DFT results

Crystal & Symmetry & Functional & Result \\
\hline
tetragonal FeCo₃N₄ & I4̄2m & r²SCAN & unscreened plasma energy of free electrons 3.92 eV; least unscreened plasma energy over polarisations 3.53 eV; lowest plasmon 10.10 eV; plasmonic quality −ε1/ε2 at 633 nm 0.45; sunlight absorbed by an opaque piece 31 %; daylight through a 10 nm film 19 % \\
tetragonal SnMg₂SiAs₄ & I4̄ & r2SCAN+rVV10 & elastic constant (C16) -0.8 GPa \\
rhombohedral Fe₃B₇O₁₃Cl & R3c & HSE06 & sizes of the largest moments within atomic spheres (Fe) 3.42 μB \\
monoclinic AuSb₂P & Cm & r²SCAN & states at the Fermi level 0.31 per eV per atom \\